Computed values

[r2SCAN] monoclinic O2Zr (P21/c, no. 14), Si_{Zr}–Sc_{Zr} center, charge -1 (remark: such values missed their lab check): initial-state ΔEB(O 1s) w.r.t. perfect crystal (one atom at r = 2.9 Å from defect center, higher-valued of 2 site types at this r) = 0.25 eV, initial-state O 1s core-level binding energy shift relative to the pristine crystal for an atom 3.0 Å from the defect center = -0.33 eV, initial-state O 1s core-level binding energy shift relative to the pristine crystal for an atom 3.2 Å from the defect center = -0.59 eV, initial-state O 1s core-level binding energy shift relative to the pristine crystal for an atom 3.6 Å from the defect center = -0.29 eV, initial-state O 1s core-level binding energy shift relative to the pristine crystal for an atom 4.0 Å from the defect center = -0.75 eV, initial-state O 1s core-level binding energy shift relative to the pristine crystal for an atom 4.4 Å from the defect center = -0.70 eV
[r2SCAN] monoclinic HfO2, Si_{Hf}–La_{Hf} center, charge -1 (remark: such values missed their lab check): initial-state ΔEB(O 1s) w.r.t. perfect crystal (one atom at r = 3.0 Å from defect center, higher-valued of 2 site types at this r) = 0.31 eV, initial-state O 1s core-level binding energy shift relative to the pristine crystal for an atom 3.1 Å from the defect center = -0.44 eV, initial-state O 1s ΔBE referenced to the defect-free host (1 atom, distance to defect center 3.6 Å, algebraic minimum over 2 nonequivalent sites at that distance) = -0.32 eV, initial-state ΔEB(O 1s) w.r.t. perfect crystal (one atom at r = 3.6 Å from defect center, higher-valued of 2 site types at this r) = 0.12 eV, initial-state O 1s core-level binding energy shift relative to the pristine crystal for an atom 3.7 Å from the defect center = -1.14 eV, initial-state O 1s core-level binding energy shift relative to the pristine crystal for an atom 3.9 Å from the defect center = -0.42 eV
[r2SCAN] beta-Ga2O3 (C2/m), Be on Ga's site next to Ca on Ga's site, charge 0, on the Ga site with 4 O at 1.84 to 1.87 Å and the Ga site with 6 O at 1.94 to 2.08 Å (remark: such values missed their lab check): initial-state ΔEB(O 1s) w.r.t. perfect crystal (one atom at r = 3.3 Å from defect center, higher-valued of 2 site types at this r) = -0.29 eV, initial-state O 1s core-level binding energy shift relative to the pristine crystal for an atom 4.0 Å from the defect center = -0.53 eV, initial-state O 1s core-level binding energy shift relative to the pristine crystal for an atom 4.3 Å from the defect center = -0.01 eV, initial-state O 1s core-level binding energy shift relative to the pristine crystal for an atom 4.7 Å from the defect center = 0.23 eV
[r2SCAN] HfO4Zr (Pc, no. 7), F_{O}–Al_{Zr} center, polar orthorhombic phase, Hf and Zr in alternate (001) planes, charge -2, on the O site with 2 Zr at 2.04 to 2.16 Å and 1 Hf at 2.13 Å (remark: such values missed their lab check): initial-state O 1s core-level binding energy shift relative to the pristine crystal for an atom 3.3 Å from the defect center = -0.45 eV, initial-state O 1s core-level binding energy shift relative to the pristine crystal for an atom 3.4 Å from the defect center = -0.20 eV, initial-state O 1s core-level binding energy shift relative to the pristine crystal for an atom 3.6 Å from the defect center = -0.21 eV, initial-state O 1s core-level binding energy shift relative to the pristine crystal for an atom 3.7 Å from the defect center = -0.06 eV
[r2SCAN] bixbyite O3Y2, Zr_{Y}–F_{O} center, charge 0, on the Y site with 6 O at 2.25 to 2.33 Å (remark: such values missed their lab check): initial-state O 1s core-level binding energy shift relative to the pristine crystal for an atom 2.1 Å from the defect center = 0.34 eV, initial-state O 1s core-level binding energy shift relative to the pristine crystal for an atom 2.3 Å from the defect center = 0.10 eV, initial-state O 1s core-level binding energy shift relative to the pristine crystal for an atom 2.5 Å from the defect center = 0.33 eV, initial-state O 1s core-level binding energy shift relative to the pristine crystal for an atom 2.7 Å from the defect center = 0.36 eV, initial-state O 1s core-level binding energy shift relative to the pristine crystal for an atom 3.2 Å from the defect center = 0.15 eV, initial-state O 1s core-level binding energy shift relative to the pristine crystal for an atom 3.4 Å from the defect center = 0.13 eV